First-principles data

At the rev-vdW-DF2 level, the balanced reaction Mo(CH2CHCHCH2)3(g) + 6 N2H4(g) ⟶ Mo(s) + 15 H2(g) + 12 HCN(g) (remark: this method missed its lab check, putting depositions too far uphill) shows an electronic contribution to the reaction energy of 13.23 eV, a free energy of reaction, ΔG_r, at 200 °C and a partial pressure of 1 bar for each gas of -4.20 eV, a free energy of reaction, ΔG_r, at 300 °C and a partial pressure of 1 bar for each gas of -7.01 eV and a free energy of reaction, ΔG_r, at 400 °C and a partial pressure of 1 bar for each gas of -9.85 eV.

At the optB88-vdW//rev-vdW-DF2 level, the reaction Ir(C2H4)2Cp(g) + 20 N2O(g) → Ir(s) + 9 CO2(g) + 9/2 H2(g) + 20 N2(g) + 2 H2O(g) (remark: this method missed its lab check, putting depositions too far uphill) shows an electronic contribution to the reaction energy of -48.85 eV, a free energy of reaction, ΔG_r, at 200 °C and a partial pressure of 1 bar for each gas of -60.26 eV, a free energy of reaction, ΔG_r, at 300 °C and a partial pressure of 1 bar for each gas of -62.30 eV and a free energy of reaction, ΔG_r, at 400 °C and a partial pressure of 1 bar for each gas of -64.38 eV.

According to r2SCAN+rVV10//rev-vdW-DF2, the reaction RuCl4(g) + 2 CH3OH(g) → Ru(s) + 2 HCHO(g) + 4 HCl(g) (remark: this method missed its lab check, putting depositions too far uphill) has an electronic contribution to the reaction energy of 0.81 eV, a free energy of reaction, ΔG_r, at 200 °C and a partial pressure of 1 bar for each gas of -1.52 eV, a free energy of reaction, ΔG_r, at 300 °C and a partial pressure of 1 bar for each gas of -1.90 eV and a free energy of reaction, ΔG_r, at 400 °C and a partial pressure of 1 bar for each gas of -2.28 eV.

At the r2SCAN+rVV10//rev-vdW-DF2 level, the reaction Rh(C2H4)2(acac)(g) + 3/4 chd(g) → Rh(s) + 5/4 C6H6(g) + 2 C2H4(g) + 2 CO(g) + 11/4 H2(g) (acac: acetylacetonate, chd: 1,3-cyclohexadiene) (remark: this method missed its lab check, putting depositions too far uphill) shows an electronic contribution to the reaction energy of 3.77 eV, a free energy of reaction, ΔG_r, at 200 °C and a partial pressure of 1 bar for each gas of -1.20 eV, a free energy of reaction, ΔG_r, at 300 °C and a partial pressure of 1 bar for each gas of -2.07 eV and a free energy of reaction, ΔG_r, at 400 °C and a partial pressure of 1 bar for each gas of -2.93 eV.